At the HSE06 on r²SCAN geometries level, an In atom (with a share of the trapped electrons; neighbours O at 2.16, 2.22, 2.26, 2.26 and 2.34 Å; nearest metal Zn at 3.12 Å; 5.85 Å from the defect) at interstitial H (charge -1; as a hydroxyl; nearest metals In at 2.6 Å, In at 2.7 Å, In at 2.8 Å, In at 2.9 Å and In at 2.9 Å) in amorphous In-Zn oxide (In:Zn = 5:1) (remark: such values missed their lab check, which had only other elements; a learned potential made the glass; it may ionize in a larger cell; metals trap two of the electrons, and in HSE06 such forms are almost never as stable as charge +1; includes a lasting rearrangement of the glass) shows a ¹¹⁵In NQCC (C_Q) of -125 MHz and an asymmetry parameter of the nuclear quadrupole interaction of 0.51. According to HSE06, Mo2BC (space group Cmcm) (r2SCAN structure, axes c < a < b) (remark: the lattice has imaginary phonons at 295 K in one or more functionals) has an average Fermi velocity of 6.50 ×10⁵ m/s. At the r²SCAN level, an O atom (bonded to 2 In and 1 Ga; 2.78 Å from the defect) at interstitial H (charge -1; as H on metal; nearest metals Ga at 1.6 Å, In at 2.1 Å, In at 2.7 Å, Zn at 3.3 Å and In at 3.4 Å) in amorphous form of InGaZnO4 (remark: such values missed their lab check; a learned potential made the glass; usually not the lowest form at this charge) shows a ¹⁷O quadrupole coupling constant (C_Q) of 4.34 MHz and an asymmetry parameter of the nuclear quadrupole interaction of 0.45. According to r²SCAN, polar orthorhombic (Pca21) HfO2 with Ca on 3.12% of the cation sites and compensating vacancies on 1.56% of the O sites ((111)-oriented film at +3% biaxial strain, single Hf31CaO63 special quasirandom structure) (remark: not checked against measurements) has an average clamped static dielectric constant of 27.5, a film k value (static, out-of-plane, fixed strain) of 24.8, a one third of the trace of the optical dielectric tensor of 4.61, a static dielectric tensor component ε11 at fixed strain, with 1 along the long axis a of 20.8, an ε22^S (static) of 29.2 and an εc at fixed strain (static, polar axis) of 32.4. According to r²SCAN+rVV10, tetragonal (P42/nmc) ZrO2 with Be on 3.12% of the cation sites and compensating vacancies on 1.56% of the O sites (clamped to the polar phase's (001) plane at -2% biaxial strain, in its own lowest orientation, one quasi-random Zr31BeO63 cell) (remark: not checked against measurements) has a shortest cell edge in the pseudocubic setting of 4.976 Å, an intermediate edge length of the pseudocubic cell of 5.112 Å and a longest cell edge in the pseudocubic setting of 5.164 Å. At the r²SCAN+rVV10 level, F2 on fluorinated β-Ga2O3(010) (2.9 terminal F and 8.7 bridging F per nm²) (coverage 0.73 per nm², reacted: split into F (on O) and F (on Ga), 1 F-F bond opened) (remark: not checked against measurements; the surface is metastable, as it has a lower form; other products may be lower) shows a reactive chemisorption energy, gas-phase reference (negative = exothermic) of -1.56 eV. At the PBEsol level, the band of the antisymmetric N-H stretch of hydrogen-bonded NH2 bonded to Si (the lower in wavenumber of 2 such; 3 modes per cell) at the reacting site after the step N-MoF5* + NH3 → N-MoF4(NH2)* + HF (earlier: MoF6 binds at N-H and loses F as HF; one surface proton had also moved) on β-phase Si3N4 (0001) surface with areal densities of 6.0 NH2/nm² and 6.0 NH/nm² (supercell cross-section 1.5 nm²) (remark: not checked against measurements; the product may have lower forms; rough, from few k-points) shows an IR band intensity per simulation cell (sum over both field directions parallel to the surface) of 440 km/mol. According to HSE06, interstitial N in diamond cubic Si (space group Fd-3m) (charge 0, spin 1/2, about Cs symmetry, nucleus: Si with 4 Si at 2.37 to 2.46 Å, 3.29 Å from the atom with the most spin) has a Voronoi spin population of the atom of 0.055 electrons, a local s-channel spin population (PAW-sphere projection) of 0.010 electrons, an integrated p spin density inside the atomic PAW sphere of 0.001 electrons and a d-orbital spin population in the atom's PAW sphere of 0.007 electrons. According to harmonic transition-state theory on rev-vdW-DF2, the dissociation step cyclo[CH2CHCHCHCHCH]_ads → C6H6_ads + H_ads on the Rh(111) slab (remark: this method missed its lab check on barriers) has a log10 of the forward rate constant in s⁻¹ at 200 °C of 10.4, a log10 of the forward rate constant in s⁻¹ at 300 °C of 10.8, a log10 of the forward rate constant in s⁻¹ at 400 °C of 11.2 and a log10 of the reverse reaction rate per site in s⁻¹ at unit coverages and 300 °C of 4.7. According to r²SCAN, a Zn atom (neighbours O at 1.90 and 1.98 Å; H at 1.61 Å; nearest metal In at 2.82 Å; 1.61 Å from the defect) at an O vacancy holding one H (charge 0; as H on metal; the missing O was bonded to 2 In and 1 Zn; nearest metals Zn at 1.8 Å, In at 2.1 Å, In at 2.4 Å, Zn at 2.9 Å and Ga at 3.6 Å) in amorphous In-Ga-Zn oxide (In:Ga:Zn = 2:1:2) (remark: a learned potential made the glass; this form is never the stable one in HSE06) has a l = 0 component of the spin population in the atom's PAW augmentation sphere of 0.029 electrons, a p component of the local spin magnetization in the PAW sphere of 0.057 electrons and a d-orbital spin population in the atom's PAW sphere of 0.010 electrons. At the rev-vdW-DF2 level, *CH3CCHCCH3 → *CH3CCHCCH2 + *H on the Al/Ir-terminated IrAl(110) facet (remark: not checked against measurements) shows a ΔE of reaction with adsorbates at infinite separation of 0.30 eV. At the LDA level, TiO2 anatase ((101) epilayer, in-plane biaxial strain -1%, space group C2/m, anatase prototype axes, monodomain, strain clamped, T = 0 K) (remark: the same calculation in r2SCAN+rVV10 missed its lab check) shows an out-of-plane differential permittivity averaged over fields from −1 to +1 MV/cm of 54.7, a P(1 MV/cm) − P(0) along the film normal of 4.75 μC/cm² and an energy stored per unit volume at a through-thickness field of 1 MV/cm of 2.36 J/cm³.